[optB88-vdW//rev-vdW-DF2] atomic C adsorbed on Al/Co-terminated CoAl(110) precovered with 4.4 N per nm², 0.91 nm² cell (remark: the same calculation in rev-vdW-DF2 missed its lab check on clean surfaces; the program warned about an electronic state): formation energy (against CH4(g) and H2(g)) = 2.20 eV, change in adsorption energy from the clean surface (positive if weaker) = 0.69 eV
[DD-r2SCAN] periclase (MgO), Hg substituting for Mg, N↑ − N↓ equivalent to 1 μB at q = +1 and 0 μB at q = 0 (remark: such values missed their lab check): relaxation energy (charge +1, from the geometry of charge 0) = 1.09 eV, Huang Rhys factor (charge +1, from the geometry of charge 0) = 16, effective phonon energy (charge +1, along the +1/0 configuration coordinate) = 58 meV, relaxation energy (charge 0, from the geometry of charge +1) = 1.25 eV, Huang Rhys factor (charge 0, from the geometry of charge +1) = 18, effective phonon energy (charge 0, along the +1/0 configuration coordinate) = 62 meV
[LC-ωPBE-D3(BJ)/SMD//B3LYP-D4] attack of HF(aq) that breaks the Si–N bond of SiF3-NHSi(NH2)3 (a cluster representing silicon nitride), 3 extra explicit H2O, [etchant] = 1 M, associative pathway (remark: this method missed its lab check): Gibbs energy of the reactant complex relative to the separated reactants (25 °C) = -0.1 kJ/mol, Gibbs energy of the first transition state relative to the separated reactants (Si-F forms, 25 °C) = 11.1 kJ/mol, Gibbs energy of the first intermediate relative to the separated reactants (adduct, 25 °C) = -54.0 kJ/mol, Gibbs energy of the second transition state relative to the separated reactants (Si-O forms, 25 °C) = -21.9 kJ/mol, Gibbs energy of the second intermediate relative to the separated reactants (adduct, 25 °C) = -31.7 kJ/mol, Gibbs energy of the third transition state relative to the separated reactants (2 H transfers, 25 °C) = -9.9 kJ/mol
[LAK with a full core hole on r2SCAN geometries] amorphous gallium zinc oxide with an atomic Ga:Zn ratio of 1:5, O atom (neighbours Zn at 1.84 Å (which has 3 O), Zn at 1.89 Å (4 O), Zn at 1.94 Å (4 O); 2.89 Å from the defect) at an O vacancy (charge 0; the missing O was bonded to 1 Ga and 2 Zn; nearest metals Ga at 1.6 Å, Zn at 1.7 Å, Zn at 2.4 Å, Zn at 2.8 Å and Zn at 2.8 Å), spectrum broadened by 1 eV, photon energies calibrated using the experimental ZnO peak (remark: not checked against measurements; a learned potential made the glass): peak cross-section of the O K-edge absorption (1st of 2 peaks) = 0.73 Mb, peak cross-section of the O K-edge absorption (2nd of 2 peaks) = 0.88 Mb
[PBEsol on HSE06 geometries] monoclinic HfO2 in P21/c, In on Hf's site next to interstitial H, charge -1, spin 1/2, about C1 symmetry, nucleus: H with 1 O at 0.98 Å and 1 Hf at 2.38 Å, part of the defect, 2.38 Å from the atom with the most spin (remark: this charge is never the stable one): isotropic ¹H hyperfine coupling a = 7.37 MHz, axial ¹H hyperfine coupling b (A∥ = a + 2b) = 1.64 MHz, net spin on the atom (in its Voronoi cell) = 0.012 electrons
[r2SCAN with HSE06 band edges] MgZn3Se4 in P-43m, Ca substituting for Mg, ordered alloy, under the most favorable growth conditions for the defect, Δμ_Ca = -2.92 eV and Δμ_Mg = -1.24 eV relative to the elemental phases (remark: not checked against measurements): formation energy with Fermi level at valence band top (charge +2) = 2.11 eV, formation energy with Fermi level at valence band top (charge 0) = 1.16 eV, formation energy with Fermi level in mid gap = 1.16 eV
[ωB97X-D3(BJ)] MoO2I2(g) + HN(CH3)2(g) → MoO2(N(CH3)2)I(g) + HI(g): reaction entropy at 298 K and 1 bar = -17.6 J/(mol K), zero-point contribution to the reaction enthalpy = -14.3 kJ/mol
[r2SCAN+rVV10] glassy GeSe, reaction Ge-Ge + H2O → Ge-OH + H-Ge of one molecule with one Ge-Ge bond, at one 2.59 Å bond picked for a low transition state and for a low product, with the attacked Ge bonded to 2 Se and 1 Ge, and the leaving Ge to 3 Se and 1 Ge at angles of 107°, 116° and 122° to the bond, with the molecule beside it, before it reacts (remark: a learned potential made the glass): distance from the attacked Ge to the leaving Ge = 2.53 Å, distance from the attacked Ge to the molecule's O = 3.20 Å, distance from the molecule's O to the transferred H = 0.97 Å, distance from the leaving Ge to the transferred H = 4.38 Å